Simulation summary

VPtS3Te [P3m1] by r2SCAN+rVV10 => magnetic moment per atom 0.22 μB/atom
VCo3Al2 [P4/mmm], +2.4% uniaxial strain along [001], other dimensions held by r²SCAN => magnetic moment per atom 0.38 μB/atom
CsGdS2 [P63/mmc] by HSE => magnetic moment per atom 1.75 μB/atom
Mn2Ge3S2Se3 [R3m], at 0.5 GPa by r²SCAN => magnetic moment per atom 1.00 μB/atom
spinel nickel orthogermanate, at 16 gigapascals by GGA-PBEsol => magnetic moment per atom 0.57 μB/atom
L12 Ni3Co, biaxially strained by +1.6% in the (001) plane by GGA-PBEsol => magnetic moment per atom 0.91 μB/atom; vs experiment: unstrained Co0.25Ni0.75 (alloy, fcc, Fm-3m): saturation moment per atom = 0.876 μB (298 K)
MoIrNiZn [No. 119], cell parameters taken from TaIrNiZn by GGA-PBEsol => magnetic moment per atom 0.00 μB/atom
NiSiGe [No. 216], cell parameters taken from NiAlGe by GGA-PBEsol => magnetic moment per atom 0.00 μB/atom
Fe3Ge [No. 221], -3% strain along [111], no Poisson relaxation by r²SCAN => magnetic moment per atom 1.93 μB/atom; vs experiment: unstrained Fe3Ge (cubic, Pm-3m): saturation moment per atom = 1.65 μB
FeCo4 [I4/m] by GGA-PBEsol => magnetic moment per atom 1.78 μB/atom; vs experiment: Fe0.2Co0.8 (alloy): saturation moment per atom = 1.95 μB
FrRuF6 [No. 148] by GGA-PBEsol => magnetic moment per atom 0.38 μB/atom
NiCu7 [No. 225], cell parameters taken from PdCu7 by AM05 => magnetic moment per atom 0.00 μB/atom
cubic MnZrF6 [Fm-3m], -0.5% biaxial strain in the (001) plane by GGA-PBEsol => magnetic moment per atom 0.62 μB/atom
Mn2CdSi [P4/mmm] by HSE => magnetic moment per atom 2.06 μB/atom
GdYIr3Ga [R3m] by GGA-PBEsol => magnetic moment per atom 1.17 μB/atom
Sr2MnSnO6 [No. 87], biaxially strained by -1.2% in the (001) plane by WC => magnetic moment per atom 0.30 μB/atom
CoMoN2 [No. 194] by HSE => magnetic moment per atom 0.75 μB/atom
EuMnSbF [No. 59] by N12 => magnetic moment per atom 0.00 μB/atom
NbMoSi4C6 [P3m1] by r²SCAN => magnetic moment per atom 0.05 μB/atom
FeIr2Cd3 [P4/mmm], on the lattice of FeIr2Al3 by GGA-PBEsol => magnetic moment per atom 0.40 μB/atom
HfAl2Mn3 [No. 123], strained +5.4% in shear between [100] and [001] by DFT-LDA => magnetic moment per atom 0.89 μB/atom
MnZnSn2O6 [No. 146] by DFT-LDA => magnetic moment per atom 0.50 μB/atom
NiCN2 (nickel cyanamide) [No. 63] by BLYP => magnetic moment per atom 0.00 μB/atom
PdMn7 [No. 225] by r²SCAN (remark: doubtful: the cells may be in different spin or electronic states, so their differences needn't come from the stated change) => magnetic moment per atom 3.45 μB/atom
MnPt8 [No. 139] by rev-vdW-DF2 => magnetic moment per atom 0.51 μB/atom
VRu2Si [No. 225] by MS-B86bl (remark: not the ground state) => magnetic moment per atom 0.25 μB/atom
CoAlF5 [No. 71] by vdW-DF2 => magnetic moment per atom 0.43 μB/atom
Cu2NiPbO4 [No. 10] by r²SCAN (remark: not the ground state) => magnetic moment per atom 0.25 μB/atom
Fe2C (diiron carbide) [No. 140] by PBEsol+SOC => magnetic moment per atom 1.18 μB/atom; vs experiment: Fe2C (χ, C2/c): saturation moment per atom = 1.17 μB
ScMnRh2 [No. 123] by optB86b-vdW => magnetic moment per atom 1.08 μB/atom
NiGaO3 [No. 194] by GGA-PBEsol => magnetic moment per atom 0.20 μB/atom
CuFeSe2 (copper iron diselenide) [No. 115], cell parameters taken from MnFeSe2 by rVV10 => magnetic moment per atom 0.69 μB/atom